Calculated properties

According to r²SCAN+rVV10, an isolated Au adatom on Ta(110) under 1.5% biaxial compressive strain has a shortest adatom–Ta bond length at the global-minimum site of 2.67 Å, a vertical distance above the outermost atom of the clean surface, at the minimum-energy site of 2.04 Å, a QTAIM (Bader) charge at the minimum-energy site of -0.72 e and an adatom local spin magnetic moment, magnitude, by Hirshfeld analysis at the energetically most favorable site of 0.00 Bohr magnetons.